crystal	case	theory	remark	surface stress along the cell's 5.04 Å edge (positive if tensile) [N/m]	surface stress perpendicular to the cell's 5.04 Å edge (positive if tensile) [N/m]	magnitude of the shear surface stress along the cell's 5.04 Å edge [N/m]
a free-standing (101) film of 8 cation layers cut from polar orthorhombic (Pca21) Hf0.5Zr0.5O2	polar axis c, Hf and Zr in alternate planes, 1×2 cell, with 1 × (O²⁻ added on the positive face and O²⁻ taken off on the negative face) per 74 Å² cell	r²SCAN+rVV10	not checked against measurements	-1.37	4.03	0.57